DFT results

Within r2SCAN meta-GGA, an O atom (of a hydroxyl; neighbours In at 2.12 Å (which has 6 O), In at 2.14 Å (6 O); H at 0.980 Å; 0.98 Å from the defect) at interstitial H (charge +1; as a hydroxyl; nearest metals Ga at 2.5 Å, Ga at 2.5 Å, In at 2.7 Å, In at 2.7 Å and In at 3.0 Å) in a-InGaZnO4 model prepared by cooling at 3 K/ps (remark: not checked against measurements; a learned potential made the glass; without the cell's charged background, about 0.2 eV higher per unit of positive charge; with the core hole its sign may differ) is found to have an initial-state O 1s core-level binding energy shift relative to the O average in the defect-free film of 0.70 eV and an initial-state O 1s core-level binding energy shift relative to the same atom in the defect-free structure of 1.42 eV.